{"compound": "trigonal RhGeSbO6", "space_group": "#163", "method": "HSE06", "calculated minimum direct energy gap [eV]": 2.90, "calculated E_gap with SO coupling [eV]": 2.82, "calculated lowest direct bandgap including spin-orbit interaction [eV]": 2.92}
{"compound": "rhombohedral Ba6SnNb4O18", "space_group": "#166", "method": "GW (G₀W₀@r2SCAN)", "calculated minimum direct energy gap [eV]": 5.19, "VBM quasiparticle weight Z": 0.76, "CBM quasiparticle weight Z": 0.79, "calculated E_gap with SO coupling [eV]": 5.17, "calculated lowest direct bandgap including spin-orbit interaction [eV]": 5.17}
{"compound": "monoclinic Rb3Au2TlSb2", "space_group": "#6", "method": "r2SCAN+rVV10", "calculated minimum direct energy gap [eV]": 0.91, "calculated E_gap with SO coupling [eV]": 0.16}
{"compound": "trigonal Ba3Lu2TcO9", "space_group": "#164", "method": "HSE06", "calculated minimum direct energy gap [eV]": 1.49}
{"compound": "triclinic C10H12S4", "space_group": "#2", "method": "HSE06", "calculated minimum direct energy gap [eV]": 2.56, "calculated E_gap with SO coupling [eV]": 2.42}
{"compound": "LiBiCuO3", "space_group": "P-1", "method": "r²SCAN", "calculated minimum direct energy gap [eV]": 1.41, "calculated E_gap with SO coupling [eV]": 1.38}
{"compound": "hexagonal AgCuO2", "space_group": "#194", "method": "HSE06", "calculated minimum direct energy gap [eV]": 2.01}
{"compound": "triclinic FeSi4As4", "space_group": "#1", "method": "r²SCAN", "calculated minimum direct energy gap [eV]": 1.38}
{"compound": "triclinic Rb2Ni(H2P2O7)2·2H2O", "space_group": "#2", "method": "HSE06", "calculated minimum direct energy gap [eV]": 6.27}
{"compound": "monoclinic Sb2TeS2", "space_group": "#12", "method": "HSE06", "calculated minimum direct energy gap [eV]": 0.92, "calculated E_gap with SO coupling [eV]": 0.72, "calculated lowest direct bandgap including spin-orbit interaction [eV]": 0.75}
{"compound": "SmMg2H7", "space_group": "P41212", "method": "HSE06", "remark": "4f levels left out", "calculated minimum direct energy gap [eV]": 3.56}
{"compound": "Ca3PbTi4O12", "space_group": "Pm", "method": "HSE06", "calculated minimum direct energy gap [eV]": 3.06, "calculated E_gap with SO coupling [eV]": 2.99, "calculated lowest direct bandgap including spin-orbit interaction [eV]": 3.03}
{"compound": "monoclinic Rb2Hg(CO3)2", "space_group": "#12", "method": "HSE06", "calculated minimum direct energy gap [eV]": 2.63, "calculated E_gap with SO coupling [eV]": 2.56, "calculated lowest direct bandgap including spin-orbit interaction [eV]": 2.61}
{"compound": "Sr4TiOsO8", "space_group": "Cmmm", "method": "HSE06", "calculated minimum direct energy gap [eV]": 1.08}
{"compound": "orthorhombic K5RhO4F2", "space_group": "#38", "method": "HSE06", "calculated minimum direct energy gap [eV]": 2.64, "calculated E_gap with SO coupling [eV]": 2.58}
{"compound": "CaSc2I6", "space_group": "P-1", "method": "HSE06", "calculated minimum direct energy gap [eV]": 1.01, "calculated E_gap with SO coupling [eV]": 0.97}